Calculated properties

ordered CoSi₀.₅Ge₀.₅ (Cm), uniaxial strain ε = -0.8% along [001] | MACE-MPA-0 (machine-learned potential) | energy difference ΔE with respect to the unstrained lattice 0.633 meV/atom | longitudinal stress in uniaxial tension (+) or compression (−) -2.035 GPa
HfScIr₂ intermetallic (P4₂/mmc), uniaxial strain ε = +3.6% along [100] | HSE06 | energy difference ΔE with respect to the unstrained lattice -12.45 meV/atom | longitudinal stress in uniaxial tension (+) or compression (−) 1.378 GPa